Simulation summary

Crystal & System & Method & Remark & Result \\
\hline
ligand redistribution WH3Br2(g) + SiH4(g) → WH4Br(g) + SiH3Br(g) & - & transition-state theory with Eckart tunneling on CCSD(T)//ωB97X-D3(BJ) & not checked against measurements; strong spin-orbit coupling is left out; its basis overbinds saddles with such heavy atoms, so the barrier is probably too low & base-10 logarithm of the limiting high-pressure rate constant k∞ in cm³ molecule⁻¹ s⁻¹ at 100 °C -22.7; base-10 logarithm of the limiting high-pressure rate constant k∞ in cm³ molecule⁻¹ s⁻¹ at 200 °C -20.8; base-10 logarithm of the limiting high-pressure rate constant k∞ in cm³ molecule⁻¹ s⁻¹ at 300 °C -19.5; base-10 logarithm of the limiting high-pressure rate constant k∞ in cm³ molecule⁻¹ s⁻¹ at 400 °C -18.6 \\
gas-phase conversion of SiCl3CH3 to SiCl4 via protonolysis by HCl with release of CH4 & - & transition-state theory with Eckart tunneling on CCSD(T)//ωB97X-D3(BJ) & the same calculation in ωB97M-V missed its lab check on rates & base-10 logarithm of the limiting high-pressure rate constant k∞ in cm³ molecule⁻¹ s⁻¹ at 100 °C -45.4; base-10 logarithm of the limiting high-pressure rate constant k∞ in cm³ molecule⁻¹ s⁻¹ at 200 °C -38.7; base-10 logarithm of the limiting high-pressure rate constant k∞ in cm³ molecule⁻¹ s⁻¹ at 300 °C -34.2; base-10 logarithm of the limiting high-pressure rate constant k∞ in cm³ molecule⁻¹ s⁻¹ at 400 °C -31.1 \\
gas-phase protolysis Cu(iPr-amd) + (CH3)2NNH2 → Cu(CH3N(CH3)NH) + HiPr-amd & HiPr-amd: N,N'-diisopropylacetamidine, iPr-amd: N,N'-diisopropylacetamidinate & transition-state theory with Eckart tunneling on PW6B95-D3(BJ)//ωB97X-D3(BJ) & the same calculation in ωB97M-V missed its lab check on rates; in ωB97M-V at 300 °C it's limited by the products' separation, so only an upper bound; overstated, as the saddle lies below the reactants & base-10 logarithm of the limiting high-pressure rate constant k∞ in cm³ molecule⁻¹ s⁻¹ at 100 °C -14.2; base-10 logarithm of the limiting high-pressure rate constant k∞ in cm³ molecule⁻¹ s⁻¹ at 200 °C -13.0; base-10 logarithm of the limiting high-pressure rate constant k∞ in cm³ molecule⁻¹ s⁻¹ at 300 °C -12.2; base-10 logarithm of the limiting high-pressure rate constant k∞ in cm³ molecule⁻¹ s⁻¹ at 400 °C -11.7 \\
gas-phase conversion of WOCl4 to WO(CH3S)Cl3 via protonolysis by CH3SH with release of HCl & - & transition-state theory with Eckart tunneling on r2SCAN-D4//ωB97X-D3(BJ) & the same calculation in ωB97M-V missed its lab check on rates & base-10 logarithm of the limiting high-pressure rate constant k∞ in cm³ molecule⁻¹ s⁻¹ at 100 °C -15.7; base-10 logarithm of the limiting high-pressure rate constant k∞ in cm³ molecule⁻¹ s⁻¹ at 200 °C -15.5; base-10 logarithm of the limiting high-pressure rate constant k∞ in cm³ molecule⁻¹ s⁻¹ at 300 °C -15.2; base-10 logarithm of the limiting high-pressure rate constant k∞ in cm³ molecule⁻¹ s⁻¹ at 400 °C -15.0 \\
gas-phase conversion of Si(CH3)3(NH2) to Si(CH3)2(NH2)2 via protonolysis by NH3 with release of CH4 & - & transition-state theory with Eckart tunneling on r2SCAN-D4//ωB97X-D3(BJ) & the same calculation in ωB97M-V missed its lab check on rates & base-10 logarithm of the limiting high-pressure rate constant k∞ in cm³ molecule⁻¹ s⁻¹ at 100 °C -39.6; base-10 logarithm of the limiting high-pressure rate constant k∞ in cm³ molecule⁻¹ s⁻¹ at 200 °C -34.2; base-10 logarithm of the limiting high-pressure rate constant k∞ in cm³ molecule⁻¹ s⁻¹ at 300 °C -30.6; base-10 logarithm of the limiting high-pressure rate constant k∞ in cm³ molecule⁻¹ s⁻¹ at 400 °C -28.1 \\
ligand redistribution SiF3CH3(g) + Al(CH3)3(g) → SiF2(CH3)2(g) + Al(CH3)2F(g) & - & transition-state theory with Eckart tunneling on r2SCAN-D4//ωB97X-D3(BJ) & not checked against measurements & base-10 logarithm of the limiting high-pressure rate constant k∞ in cm³ molecule⁻¹ s⁻¹ at 100 °C -21.7; base-10 logarithm of the limiting high-pressure rate constant k∞ in cm³ molecule⁻¹ s⁻¹ at 200 °C -20.3; base-10 logarithm of the limiting high-pressure rate constant k∞ in cm³ molecule⁻¹ s⁻¹ at 300 °C -19.4; base-10 logarithm of the limiting high-pressure rate constant k∞ in cm³ molecule⁻¹ s⁻¹ at 400 °C -18.7 \\
the gas-phase ligand exchange Nb(N(CH3)2)5 + SiH2Cl2 → Nb(N(CH3)2)4Cl + SiH2ClN(CH3)2 & - & transition-state theory with Eckart tunneling on ωB97M-V//ωB97X-D3(BJ) & not checked against measurements & base-10 logarithm of the limiting high-pressure rate constant k∞ in cm³ molecule⁻¹ s⁻¹ at 100 °C -20.0; base-10 logarithm of the limiting high-pressure rate constant k∞ in cm³ molecule⁻¹ s⁻¹ at 200 °C -19.4; base-10 logarithm of the limiting high-pressure rate constant k∞ in cm³ molecule⁻¹ s⁻¹ at 300 °C -19.0; base-10 logarithm of the limiting high-pressure rate constant k∞ in cm³ molecule⁻¹ s⁻¹ at 400 °C -18.6 \\
vapor-phase conversion of SnCl4 to Sn(CH3C(O)O)Cl3 by protonolysis with CH3C(O)OH (byproduct HCl) & - & transition-state theory with Eckart tunneling on r2SCAN-D4//ωB97X-D3(BJ) & the same calculation in ωB97M-V missed its lab check on rates & base-10 logarithm of the limiting high-pressure rate constant k∞ in cm³ molecule⁻¹ s⁻¹ at 100 °C -19.2; base-10 logarithm of the limiting high-pressure rate constant k∞ in cm³ molecule⁻¹ s⁻¹ at 200 °C -18.2; base-10 logarithm of the limiting high-pressure rate constant k∞ in cm³ molecule⁻¹ s⁻¹ at 300 °C -17.5; base-10 logarithm of the limiting high-pressure rate constant k∞ in cm³ molecule⁻¹ s⁻¹ at 400 °C -17.0 \\
gas-phase conversion of SiCl2(OCH3)2 to SiCl(OCH3)3 via protonolysis by CH3OH with release of HCl & - & transition-state theory with Eckart tunneling on PW6B95-D3(BJ)//ωB97X-D3(BJ) & the same calculation in ωB97M-V missed its lab check on rates; part of the path wasn't followed, so the barrier may be higher & base-10 logarithm of the limiting high-pressure rate constant k∞ in cm³ molecule⁻¹ s⁻¹ at 100 °C -23.5; base-10 logarithm of the limiting high-pressure rate constant k∞ in cm³ molecule⁻¹ s⁻¹ at 200 °C -21.7; base-10 logarithm of the limiting high-pressure rate constant k∞ in cm³ molecule⁻¹ s⁻¹ at 300 °C -20.4; base-10 logarithm of the limiting high-pressure rate constant k∞ in cm³ molecule⁻¹ s⁻¹ at 400 °C -19.5 \\
gas-phase conversion of SnCl4 to Sn(OOH)Cl3 via protonolysis by H2O2 with release of HCl & - & transition-state theory with Eckart tunneling on PW6B95-D3(BJ)//ωB97X-D3(BJ) & the same calculation in ωB97M-V missed its lab check on rates & base-10 logarithm of the limiting high-pressure rate constant k∞ in cm³ molecule⁻¹ s⁻¹ at 100 °C -23.3; base-10 logarithm of the limiting high-pressure rate constant k∞ in cm³ molecule⁻¹ s⁻¹ at 200 °C -21.3; base-10 logarithm of the limiting high-pressure rate constant k∞ in cm³ molecule⁻¹ s⁻¹ at 300 °C -19.9; base-10 logarithm of the limiting high-pressure rate constant k∞ in cm³ molecule⁻¹ s⁻¹ at 400 °C -18.9 \\
RhCl3 + Cl2 → RhCl5 (gas phase, oxidative addition) & - & transition-state theory with Eckart tunneling on PW6B95-D3(BJ)//ωB97X-D3(BJ) & the same calculation in ωB97M-V missed its lab check on rates; a ground state's spin is unsure; part of the path wasn't followed, so the barrier may be higher; needs a change of spin, so may be far slower; another path, which needs no crossing of spins, may set the rate; may be far slower at low pressure & log10 of the triplet-channel high-pressure limiting rate coefficient in cm³ molecule⁻¹ s⁻¹ at 100 °C -15.9; log10 of the triplet-channel high-pressure limiting rate coefficient in cm³ molecule⁻¹ s⁻¹ at 200 °C -15.3; log10 of the triplet-channel high-pressure limiting rate coefficient in cm³ molecule⁻¹ s⁻¹ at 300 °C -14.9; log10 of the triplet-channel high-pressure limiting rate coefficient in cm³ molecule⁻¹ s⁻¹ at 400 °C -14.6 \\
gas-phase abstraction Rh(EtCp)(chd) + CH3 → Rh(cyclo[CH2CHCHCHCHCH])(EtCp) + CH4 & chd: 1,3-cyclohexadiene & transition-state theory with Eckart tunneling on ωB97M-V//ωB97X-D3(BJ) & not checked against measurements & base-10 logarithm of the limiting high-pressure rate constant k∞ in cm³ molecule⁻¹ s⁻¹ at 100 °C -17.3; base-10 logarithm of the limiting high-pressure rate constant k∞ in cm³ molecule⁻¹ s⁻¹ at 200 °C -16.6; base-10 logarithm of the limiting high-pressure rate constant k∞ in cm³ molecule⁻¹ s⁻¹ at 300 °C -16.0; base-10 logarithm of the limiting high-pressure rate constant k∞ in cm³ molecule⁻¹ s⁻¹ at 400 °C -15.6 \\